Computed values

m-HfO2, defect pair of Sc at the Hf position and Al at the Hf position / DFT-r2SCAN / metastable charge-state transition level (-1/-2) referenced to the VBM: 0.55 eV